{"formula": "gallium orthoarsenate", "sg": "#65", "case": "lattice fixed to that of AlAsO4", "xc": "hybrid DFT (HSE06)", "calculated VBM–CBM gap [eV]": 3.6}
{"formula": "Sr2GaTaO6", "sg": "C2/m", "xc": "TPSSh", "calculated VBM–CBM gap [eV]": 5.1}
{"formula": "Al3N2As", "sg": "#156", "xc": "MS2", "calculated VBM–CBM gap [eV]": 0.0}
{"formula": "RhNiZn2", "sg": "#123", "xc": "HSE03", "calculated VBM–CBM gap [eV]": 0.0}
{"formula": "MoIrPt", "sg": "I4mm", "xc": "hybrid DFT (HSE06)", "calculated VBM–CBM gap [eV]": 0.0}
{"formula": "Cd2SnS3", "sg": "P-3m1", "xc": "DFT-PBEsol", "calculated VBM–CBM gap [eV]": 0.0}
{"formula": "Rh2AgIn", "sg": "#123", "case": "lattice fixed to that of Rh2ZnIn", "xc": "optB88-vdW", "calculated VBM–CBM gap [eV]": 0.0}
{"formula": "lead zirconium oxide", "sg": "#167", "xc": "LAK", "calculated VBM–CBM gap [eV]": 3.4}
{"formula": "K2Au2Se3S", "sg": "#38", "xc": "DSH", "calculated VBM–CBM gap [eV]": 2.1}
{"formula": "NbRu3Co2", "sg": "P-6m2", "xc": "AM05", "calculated VBM–CBM gap [eV]": 0.0}
{"formula": "C4O6", "sg": "#14", "xc": "HSE06+D3(BJ)", "calculated VBM–CBM gap [eV]": 5.1}
{"formula": "NaIrS2", "sg": "#166", "xc": "DD-RSH-CAM", "calculated VBM–CBM gap [eV]": 2.5}
{"formula": "Pd5SnSi", "sg": "#123", "xc": "HISS", "calculated VBM–CBM gap [eV]": 0.0}
{"formula": "SrOF", "sg": "#12", "xc": "DD-RSH-CAM", "calculated VBM–CBM gap [eV]": 8.6}
{"formula": "ordered Mg0.4Cd0.6Se", "sg": "#119", "xc": "HSE12", "calculated VBM–CBM gap [eV]": 2.6}
{"formula": "CsRb2I3", "sg": "#164", "xc": "PBEsol0", "calculated VBM–CBM gap [eV]": 5.5}
{"formula": "TiZr2S2Se4", "sg": "C2/m", "xc": "BEEF-vdW", "calculated VBM–CBM gap [eV]": 0.2}
{"formula": "Pt3Cu2Ge", "sg": "Cmmm", "xc": "HSEsol", "calculated VBM–CBM gap [eV]": 0.0}
{"formula": "ZrVAl2", "sg": "#139", "xc": "hybrid DFT (HSE06)", "calculated VBM–CBM gap [eV]": 0.0}
{"formula": "MgCdGe2Bi2As2", "sg": "#5", "xc": "DFT-PBEsol", "calculated VBM–CBM gap [eV]": 0.0}
{"formula": "PdPt5Fe2", "sg": "#139", "xc": "HSEsol", "remark": "not the ground state", "calculated VBM–CBM gap [eV]": 0.0}
{"formula": "La2NiC2", "sg": "#139", "xc": "HSE12", "calculated VBM–CBM gap [eV]": 0.0}
{"formula": "WSbO4", "sg": "#30", "case": "lattice fixed to that of WBiO4", "xc": "hybrid DFT (HSE06)", "calculated VBM–CBM gap [eV]": 0.0}
{"formula": "ZrPd2P2", "sg": "#164", "xc": "hybrid DFT (HSE06)", "calculated VBM–CBM gap [eV]": 0.0}